Simulation summary

GGA-PBEsol gives TaZrC2 (R-3m) a density of states N(E) averaged over approximately EF ± 0.2 eV of 0.281 states/eV per atom and a mean Fermi speed of 7.288 10⁵ m/s.
GGA-PBEsol predicts that HfCSi4N8 (Pm) has an average volume per atom of 10.7 Å³ per atom.
PBEsol+SOC gives a two-dimensional (2D) nanosheet of ordered In0.5Ga0.5S (in-plane strain: +1.5%, biaxial) (remark: doubtful) an EA of 4.70 eV.
PET-MAD-S 1.6+D3(BJ) (machine-learned potential) predicts that BiSb3SeTe5 (R3m) (uniaxially strained by +1.5% along [1-100]) has an average volume per atom of 32.4 Å³ per atom.
GGA-PBEsol gives CuMgO2 (P3m1) a density of states N(E) averaged over approximately EF ± 0.4 eV of 0.561 states/eV per atom.
HSE06@PBE predicts that ZnK3H5 (I4/mcm) ((100)-plane biaxial strain: +1.5%) has a theoretical minimum vertical band gap of 4.835 eV.
r²SCAN+rVV10 gives ordered Hf0.5Zr0.5N (C2/m) (remark: doubtful: it includes the strain energy of another functional's geometry) a formation enthalpy of -2.04 eV/atom.
r²SCAN+rVV10 predicts that HfSi (Cmcm) has a density of states N(E) averaged over approximately EF ± 0.4 eV of 0.306 states/eV per atom.
PET-OMat-S (machine-learned potential) predicts that TaNb4C5 (C2/m) has a Voigt–Reuss–Hill shear modulus of 160.2 GPa, an E_Hill of 405.9 GPa, a polycrystalline Poisson's ratio ν (Hill average) of 0.267, a polycrystalline longitudinal elastic wave velocity vl of 7.511 km s⁻¹, a speed of sound (shear waves, polycrystal) of 4.236 km s⁻¹ and an elastic Debye temperature θD of 623.4 K.
GGA-PBEsol gives MnNi4Ge3 (I4/mmm) (fixed Ni4MnCu3 cell) a theoretical band-gap energy of 0.00 eV.
GGA-PBE gives CrN (P-6m2) ((11-20)-plane biaxial strain: -1.2%) a density of states N(E) averaged over approximately EF ± 0.2 eV of 0.711 states/eV per atom, a mean Fermi speed of 3.309 10⁵ m/s, an energy difference ΔE with respect to the unstrained lattice of 7.007 meV per atom and an average in-plane normal stress (+ tensile, − compressive) of -10.97 GPa.
PET-MAD-S 1.6 (machine-learned potential) predicts that Ti2Al3C4 (P63/mmc) (+0.5% biaxial strain in the (11-20) plane) has an energy difference ΔE with respect to the unstrained lattice of 0.621 meV per atom and an average in-plane normal stress (+ tensile, − compressive) of 1.798 GPa.
GGA-PBE predicts that AlInO3 (R3c) (fixed ScAlO3 cell) has a harmonic mean of the directional hole effective masses of 2.438 mₑ.
PET-MAD-S 1.6 (machine-learned potential) predicts that Al2Ga (Cmcm) has an average volume per atom of 16.2 Å³ per atom.
GGA-PBE predicts that CuCo7 (Cmm2) has a magnetic moment per atom of 1.47 μ_B/atom.
r²SCAN gives Hf2MoN3 (P-3m1) (+2.4% biaxial strain in the (0001) plane) (remark: doubtful) an energy difference ΔE with respect to the unstrained lattice of 9.797 meV per atom.